Computed values

gaseous CrO2(OtBu)2 | PBE0-D3(BJ) | min. d(Cr-O) (central atom–ligand): 1.554 Å | maximum Cr-O distance between the central atom and its ligands: 1.725 Å | intrinsic atomic orbital charge on the central Cr: 1.50 e | Bader charge of the central Cr atom: 2.19 e
gaseous CrO3⁺, doublet, cation of: chromium trioxide | ωB97X-D3(BJ) | shortest central atom–ligand distance d(Cr–O): 1.523 Å | longest center-to-ligand Cr–O distance: 1.694 Å | smallest O–Cr–O bond angle: 108 degrees | maximum O-Cr-O angle: 110 degrees
gaseous CrO2(OH), name: hydroxodioxochromium | ωB97X-D3(BJ) | shortest central atom–ligand distance d(Cr–O): 1.556 Å | longest center-to-ligand Cr–O distance: 1.752 Å | smallest O–Cr–O bond angle: 117 degrees | maximum O-Cr-O angle: 122 degrees